DFT results

Q: What does r2SCAN+rVV10 give for cubic In₂RbAsF₆ [F4̄3m]?
A: The density is 4.46 g/cm³, the energy above competing phases is 478 meV/atom and the cohesive energy is 3.55 eV/atom.

Experimentally, HgO (Pnma) has a density of 11.14 g/cm³ (293 K, red form).
Task: estimate the optB86b-vdW result for zinc blende HgO.
Answer: density 9.99 g/cm³, energy above competing phases 165 meV/atom and states at Fermi level 0.09 per eV per atom

In experiments on Na2SeO4 (Fddd), the density is 3.21 g/cm³ (orthorhombic).
Task: estimate the r2SCAN+rVV10 result for orthorhombic Na₂SeO₄ [Fddd].
Answer: density 3.32 g/cm³, energy above competing phases -132 meV/atom and cohesive energy 3.86 eV/atom

Task: estimate the r²SCAN result for Ca2ZnH6 [Fm-3m].
Answer: density 2.80 g/cm³ and cohesive energy 2.56 eV/atom

Task: estimate the r²SCAN result for hexagonal BaCs₃F₅ [P6̄m2].
Answer: density 4.84 g/cm³, energy above competing phases 59 meV/atom and cohesive energy 4.18 eV/atom

Task: estimate the r²SCAN result for tetragonal IrCaSi₃ [I4mm].
Answer: density 6.08 g/cm³, energy above competing phases -3 meV/atom, cohesive energy 5.30 eV/atom and states at Fermi level 0.36 per eV per atom

Q: What does r²SCAN give for monoclinic FeSeS [P2₁/c]?
A: The density is 6.18 g/cm³ and the cohesive energy is 3.78 eV/atom.

Task: estimate the r2SCAN+rVV10 result for trigonal ScLiSe₂ [P3m1].
Answer: density 3.93 g/cm³, energy above competing phases 41 meV/atom and cohesive energy 4.61 eV/atom

Task: estimate the r²SCAN result for rhombohedral AgPdH [R3m].
Answer: density 9.78 g/cm³, energy above competing phases -6 meV/atom and states at Fermi level 0.18 per eV per atom

Q: What does PBEsol give for cubic Th₄C₃P [Pm3̄m]?
A: The density is 10.13 g/cm³ and the states at Fermi level is 0.50 per eV per atom.

Task: estimate the r2SCAN+rVV10 result for cubic BiPdBa [P2₁3].
Answer: density 7.92 g/cm³, energy above competing phases 64 meV/atom, cohesive energy 3.85 eV/atom and states at Fermi level 0.21 per eV per atom

Q: What does PBEsol give for Sr4Cu3Ga [P-6m2]?
A: The density is 4.11 g/cm³ and the states at Fermi level is 0.80 per eV per atom.